DFT results

surface reaction cyclo[CCH2CH2CHCHCHCH2CH](ads) → cyclo[CCCH2CH2CHCHCHCH2](ads) + H(ads) on Rh(211); RPBE//rev-vdW-DF2 (remark: not checked against measurements); ΔE_rxn (species adsorbed separately): -0.33 eV